Calculated properties

magnesium zirconium oxide (MgZrO3) (space group #148) by HSE06 hybrid DFT => computed electronic band gap 6.23 eV
tetragonal TiAlN2 (001) [rock salt (100)] on cubic RuSi (100) by r2SCAN+rVV10 with HSE06 band edges (remark: this method failed a lab check: a barrier's change between two metals on one substrate) => electron Schottky barrier 0.418 eV, hole Schottky barrier 0.279 eV